First-principles data

Q: What does PBEsol on HSE06 geometries give for interstitial Ge in diamond-cubic Ge (Fd-3m) (at the measured lattice, charge +1, spin 1/2, about Cs symmetry, nucleus: Ge with 4 Ge at 2.43 to 2.50 Å, 3.63 Å from the atom with the most spin) (remark: this charge is never the stable one; the isotropic part lacks core polarization)?
A: The isotropic ⁷³Ge hyperfine coupling a is -22.3 MHz and the axial ⁷³Ge hyperfine coupling b (A∥ = a + 2b) is -2.82 MHz.